Crystal, Symmetry, System, Theory, Remark, Result
Ge3Si3N8, "Pm, monoclinic", "substitutional Ga impurity at the Si site (site 2 of 3), substituted fraction x = 1/6", r2SCAN, doubtful, total spin magnetic moment of the cell 0.992 μB
BaSr4O5, "Immm, orthorhombic", "neutral O vacancy (site 2 of 3), supercell size: 30 atoms", PBEsol+D3(BJ), "doubtful: a missing or small moment may come from starting with too little spin, or none", total spin magnetic moment of the cell 0.000 μB; max. atomic spin moment ms 0.000 μB
MgZnO2, "R3m, rhombohedral", "substitutional Ag impurity at the Zn site (site 2 of 2), substituted fraction x = 1/8", LDA, "doubtful: the moment doesn't fit the electron count, so bands are partly filled on this k-mesh", total spin magnetic moment of the cell 0.728 μB; max. atomic spin moment ms 0.231 μB
Sn3PbSe4, "Pm-3m, cubic", "substitutional Al impurity at the Pb site, substituted fraction x = 1/4", r2SCAN, "doubtful: the moment doesn't fit the electron count, so bands are partly filled on this k-mesh", total spin magnetic moment of the cell 0.750 μB; max. atomic spin moment ms 0.195 μB
paratellurite (tellurium dioxide), -, "substitutional P impurity at the O site, substituted fraction x = 1/16", r2SCAN, -, total spin magnetic moment of the cell 1 μB; max. atomic spin moment ms 0.336 μB
SiGe, "P3m1, trigonal", "neutral Ge vacancy, supercell size: 36 atoms", r2SCAN, doubtful, total spin magnetic moment of the cell 0.500 μB; max. atomic spin moment ms 0.119 μB
Na2MoO4 (sodium molybdate), "Fd-3m, cubic", "substitutional Ta impurity at the Mo site, substituted fraction x = 1/4", optB88-vdW, -, total spin magnetic moment of the cell 1 μB; max. atomic spin moment ms 0.210 μB
cubic strontium titanium oxide, "Pm-3m, cubic", "neutral Sr vacancy, supercell size: 40 atoms", PBE, -, total spin magnetic moment of the cell 0.091 μB; max. atomic spin moment ms 0.004 μB
Si3Se2O4, "C2, monoclinic", "substitutional Sb impurity at the Si site (4-fold site), substituted fraction x = 1/9", PBEsol, doubtful, total spin magnetic moment of the cell 0.333 μB; max. atomic spin moment ms 0.061 μB
GeSi2C3, "P3m1, trigonal", "substitutional Al impurity at the Si site (site 3 of 4), Al doping level: 25%", PBE, doubtful, total spin magnetic moment of the cell 0.184 μB; max. atomic spin moment ms 0.052 μB
LiLa2FeO6, "R-3, rhombohedral", "substitutional Mn impurity at the Fe site, substituted fraction x = 1/4", PBEsol, -, total spin magnetic moment of the cell 11 μB; max. atomic spin moment ms 2.189 μB
zinc-blende BeS, F-43m, "As substituting for S, 6.25% As", PBE, doubtful, total spin magnetic moment of the cell 0.093 μB; max. atomic spin moment ms 0.021 μB
Cs2HfF6 (cesium hexafluorohafnate), "P-3, trigonal", "neutral Cs vacancy, supercell size: 27 atoms", r2SCAN, -, total spin magnetic moment of the cell 1 μB; max. atomic spin moment ms 0.101 μB
chalcopyrite CuInSe2, I-42d, "Ti substituting for In, 1 in 8", PBEsol, -, total spin magnetic moment of the cell 0.926 μB; max. atomic spin moment ms 0.627 μB
BaSr2Ti3O9, "Cmmm, orthorhombic", "neutral O vacancy (site 2 of 4), supercell size: 30 atoms", PBE+rVV10L, "doubtful: the moment doesn't fit the electron count, so bands are partly filled on this k-mesh", total spin magnetic moment of the cell 1.197 μB; max. atomic spin moment ms 0.187 μB
MgZn3O4, "P3m1, trigonal", "neutral Zn vacancy (site 1 of 3), supercell size: 32 atoms", PBE, "doubtful: the moment doesn't fit the electron count, so bands are partly filled on this k-mesh", total spin magnetic moment of the cell 1.763 μB; max. atomic spin moment ms 0.330 μB
B2CSe, "R3m, rhombohedral", "substitutional P impurity at the Se site, substituted fraction x = 1/7", RPBE, doubtful, total spin magnetic moment of the cell 0.308 μB; max. atomic spin moment ms 0.029 μB
NbOCl3, P-421m, "N substituting for O, 25% N", r²SCAN+D3(BJ), -, total spin magnetic moment of the cell 0.999 μB; max. atomic spin moment ms 0.680 μB
GeSi5N8, "Pm, monoclinic", "substitutional Ga impurity at the Si site (site 4 of 5), Ga doping level: 10%", PBE, "doubtful: the moment doesn't fit the electron count, so bands are partly filled on this k-mesh", total spin magnetic moment of the cell 0.666 μB; max. atomic spin moment ms 0.159 μB
HfZr3O8, P-4m2, "Y substituting for Zr (site 1 of 2), 16.7% Y", PBE, doubtful, total spin magnetic moment of the cell 0.998 μB
chalcopyrite silver indium diselenide, -, "substitutional Pb impurity at the In site, substituted fraction x = 1/8", PBE, doubtful, total spin magnetic moment of the cell 0.500 μB; max. atomic spin moment ms 0.057 μB
CoNiTi2O6, "R3, rhombohedral", "neutral Co-on-Ti antisite (site 1 of 2), supercell size: 40 atoms", r²SCAN+rVV10, not the ground state, total spin magnetic moment of the cell 21 μB; max. atomic spin moment ms 2.619 μB
Ge2SiN4, "I-42d, tetragonal", "substitutional Al impurity at the Ge site, substituted fraction x = 1/8", PBEsol, -, total spin magnetic moment of the cell 0.999 μB; max. atomic spin moment ms 0.065 μB
Ga2AlP2As, "P3m1, trigonal", "substitutional Sn impurity at the As site, substituted fraction x = 1/4", PBEsol, "doubtful: the moment doesn't fit the electron count, so bands are partly filled on this k-mesh", total spin magnetic moment of the cell 0.553 μB; max. atomic spin moment ms 0.139 μB
ZrSnS4, Imma, "neutral S vacancy (next to 1 Sn and 2 Zr), 24-atom cell", r2SCAN, -, total spin magnetic moment of the cell 0.005 μB; max. atomic spin moment ms 0.000 μB
2H-MoSe2, P63/mmc, "neutral Se-on-Mo antisite, 24-atom cell", PBE+D3(BJ), "doubtful: the moment doesn't fit the electron count, so bands are partly filled on this k-mesh", total spin magnetic moment of the cell 0.603 μB; max. atomic spin moment ms 0.192 μB
MgCN2 (magnesium cyanamide), "R-3m, rhombohedral", "neutral Mg vacancy, supercell size: 32 atoms", mBJ, -, total spin magnetic moment of the cell 2 μB; max. atomic spin moment ms 0.203 μB
CuCrO2, C2/m, "neutral Cr-on-Cu antisite, 32-atom cell", PBEsol, -, total spin magnetic moment of the cell 4.999 μB; max. atomic spin moment ms 3.685 μB
Ge2Si, "C2/m, monoclinic", "neutral Si vacancy, +0.5% equibiaxial strain in (001) ∥ cubic {311}, supercell size: 36 atoms", PBE, doubtful, total spin magnetic moment of the cell 0.237 μB; max. atomic spin moment ms 0.074 μB
RbNiCl3 (rubidium nickel chloride), "P6_3/mmc, hexagonal", "neutral Rb vacancy, supercell size: 30 atoms", PBEsol, -, total spin magnetic moment of the cell 11 μB; max. atomic spin moment ms 1.301 μB
AlPS4 (aluminum thiophosphate), "I222, orthorhombic", "substitutional I impurity at the S site, I doping level: 25%", optB88-vdW, doubtful, total spin magnetic moment of the cell 0.256 μB; max. atomic spin moment ms 0.080 μB
rutile manganese difluoride, -, "substitutional Ni impurity at the Mn site, substituted fraction x = 1/8", r2SCAN, -, total spin magnetic moment of the cell 3 μB; max. atomic spin moment ms 4.603 μB